Computed values

## Al2Ti, (010) surface slab, with a thickness of about 12 Å
PBEsol results
vacuum work function: 4.33 eV

## MnCoNi6 in P4/mmm
PBE results
theoretical electronic band gap: 0.00 eV